DFT results

PBE gives the (100) surface of ZrTiO4 [I-4m2] (5.9 Å film) a surface energy of 0.67 J/m².

PW91 gives a (001)-oriented FeSi-type osmium monosilicide surface [P2₁3, no. 198] (7.2 Å thick) a work function of 4.90 eV.

r2SCAN gives a (100)-oriented Sn₄PbSe₅ surface [I4/mmm, no. 139] (8.5 Å thick) an electron affinity of 3.63 eV.

vdW-DF2 predicts that a neutral Pdᵢ center in PdPtTe₂Se₂ [P3m1, no. 156] (supercell of 36 atoms) has a density of states within about 0.4 eV of the Fermi level of 0.395 states/eV per atom.